DFT results

PET-MAD-S 1.6 (machine-learned potential) run on In3BP4 in R3m finished: volume = 22.2 Å³/atom
BLYP run on Zr2WGe6 in C222 finished: volume = 18.5 Å³/atom